Hf2InB2 (Cmmm), (110) surface, 6.1 Å film
functional: MS0
density of states within about 0.2 eV of the Fermi level: 0.489 states/eV per atom

CaCo2P2 (No. 129)
functional: r2SCAN meta-GGA
density of states within about 0.2 eV of the Fermi level: 0.544 states/eV per atom

V3Mo2Rh (101) surface (No. 123), 11.5 Å film
functional: GGA-PBEsol
density of states within about 0.2 eV of the Fermi level: 0.925 states/eV per atom

MoPd7 (No. 139)
functional: GGA-PBEsol
density of states within about 0.2 eV of the Fermi level: 0.928 states/eV per atom
shear modulus (Hill average): 85.00 GPa
Young's modulus (Hill average): 225.7 GPa
elastic constant C11: 297.1 GPa
elastic constant C12: 177.8 GPa
elastic constant C13: 180.6 GPa

Y4PtIn3, (110)-oriented film, about 10 Å thick (on the ordered crystal's own axes), with La for the outermost Y
functional: r2SCAN meta-GGA
density of states within about 0.2 eV of the Fermi level: 0.652 states/eV per atom

CaIrGa4 (Pmma), (001) surface, 20.7 Å film
functional: HISS
density of states within about 0.2 eV of the Fermi level: 0.299 states/eV per atom

Ti5PtZn2 (I4/mmm)
functional: TM
density of states within about 0.2 eV of the Fermi level: 1.125 states/eV per atom

Ta10W (001) surface (No. 12), 18.5 Å film
functional: r2SCAN meta-GGA
density of states within about 0.2 eV of the Fermi level: 1.191 states/eV per atom

YScAu2Ga2 (11-20) surface (No. 164), 4.4 Å film
functional: HSE06 hybrid DFT
density of states within about 0.2 eV of the Fermi level: 0.580 states/eV per atom

Pt3In (0001) surface (No. 194), 11.5 Å film
functional: r2SCAN meta-GGA
density of states within about 0.2 eV of the Fermi level: 0.847 states/eV per atom

LaRhP (P63/mmc)
functional: GGA-PBEsol
density of states within about 0.2 eV of the Fermi level: 0.887 states/eV per atom

Sc3AsTe2 (010) surface (No. 15), 18.0 Å film
functional: r2SCAN meta-GGA
density of states within about 0.2 eV of the Fermi level: 0.657 states/eV per atom